compound, symmetry, theory, ΔHf [eV per atom]
Ni₂Ir₂Be₃B, #65, DFT (PBE), -0.45
EuIr₂BeSi, #107, DFT (PBE), -0.76